Simulation summary

We ran r2SCAN on the (331) facet of Heusler TiMnCo<sub>2</sub> and found that its work function is 4.14 eV.
We ran r2SCAN on the (10-12) facet of AuHf<sub>3</sub>N<sub>2</sub> [P6<sub>3</sub>/mmc] and found that its work function is 3.50 eV.
When the (041) surface of ZrGeSi [Cmcm] is calculated with PBEsol, the work function is 4.58 eV.
We ran r2SCAN on the (001) facet of Cr<sub>3</sub>Ru<sub>2</sub>HgGe [P4/nmm] and found that its work function is 4.29 eV.
When the (001) facet of RbLa<sub>2</sub>O<sub>2</sub> [I4/mmm] is calculated with r2SCAN+rVV10, the work function is 1.63 eV.
We ran r2SCAN on the (10-10) surface of Hf2TiW3 [P63/mmc] and found that its work function is 3.97 eV.
When the (111) facet of ZrZn<sub>3</sub>Al<sub>4</sub> [P4/mmm] is calculated with r2SCAN, the work function is 4.01 eV.
We ran r2SCAN on the (20-1) facet of OsSi<sub>2</sub> (osmium disilicide) [C2/m] and found that its work function is 5.16 eV.
We ran r2SCAN on the (112) surface of OsPt3Si2 [P-4m2] and found that its work function is 5.12 eV.
When the (100) facet of HfNbAl<sub>2</sub> [I4/mmm] is calculated with r2SCAN, the work function is 3.98 eV.
We ran r2SCAN on the (001) facet of TaNiPd [P4/nmm] (NSP calculation) and found that its work function is 4.91 eV.
We ran PBEsol on the (10-10) surface of Zr3Ta2BeGa3 [P63/mcm] and found that its work function is 4.89 eV.
When the (111) surface of CaRh2B2 [Fddd] is calculated with r2SCAN, the work function is 3.30 eV.
When the (001) surface of Hf26N35 [C2/m] is calculated with r2SCAN, the work function is 5.52 eV.
We ran r2SCAN on the (31-1) facet of LiTa<sub>4</sub>Os<sub>5</sub> [C2/m] and found that its work function is 4.25 eV.
We ran r2SCAN on the (10-12) facet of C14 MgCo<sub>2</sub> and found that its work function is 3.78 eV.